Calculated properties

Within DFT-r2SCAN, a (110) slab of KFeS₂ (potassium iron sulfide) (C2/c) is found to have a surface energy of 0.18 J/m².

Within DFT-r2SCAN, the (11-26) surface of CaScTaNbO3N3 (R3) is found to have a surface energy of 1.53 J/m².

Within DFT-r2SCAN, a (130) slab of SrLu₂O₄ (strontium lutetium oxide) (Cmcm) is found to have a surface energy of 1.00 J/m².

A (001) slab of Nb₆Si₅ (niobium silicide) (Ibam) was studied in DFT-r2SCAN, where its surface energy equals 2.04 J/m².

A (011) slab of Hg₃V₂O₆ (mercury vanadium oxide) (P1̄) was studied in DFT-r2SCAN (remark: perhaps lowered by a distortion), where its surface energy equals 0.26 J/m².

Within DFT-r2SCAN, the Ra₂SiO₄(100) surface (Pnma) is found to have a surface energy of 0.78 J/m².

A (201) slab of LaIrO₃ (lanthanum iridium oxide) (Pnma) was studied in DFT-r2SCAN, where its surface energy equals 1.40 J/m².

Within r2SCAN+rVV10, a (221) slab of CaIn₃F₈ (calcium indium fluoride) (Pm3̄m) (remark: perhaps lowered by a distortion) is found to have a surface energy of 0.05 J/m².

A (401) slab of Pb₂Se₅ (lead selenide) (C2) was studied in r2SCAN+rVV10, where its surface energy equals 0.41 J/m².

A (001) slab of Cs₂LiBiO₃ (cesium lithium bismuth oxide) (Pnma) was studied in DFT-r2SCAN, where its surface energy equals 0.15 J/m².

Within DFT-r2SCAN, a (120) slab of Zn₄CoS₅ (zinc cobalt sulfide) (I4̄) is found to have a surface energy of 0.61 J/m².

the NaIO₃(112̄6) surface (R3c) was studied in DFT-r2SCAN, where its surface energy equals 0.34 J/m².